Simulation summary

1. adsorbate-free In₂O₃(111) in the bixbyite structure, surface O atom (bonded to 3 In, and to Hf of the adsorbate; 0.4 Å below the adsorbate-free surface's top heavy atom) beside intact adsorbed Hf(NMe2)4, surface concentration Γ = 0.56 nm⁻²: r2SCAN+rVV10 shortest bond length O-In 2.17 Å, longest bond length O-In 2.24 Å, bond length O-Hf (to the adsorbate) 2.19 Å